First-principles data

lone molybdenum adatom at a close-packed step on Mo(110) whose edge has aluminum in every second site
functional: RPBE
remark: the adatom is metastable, as it's lower once it enters or rearranges the surface; the added element's arrangement is assumed
ΔE(terrace → step foot): -0.554 eV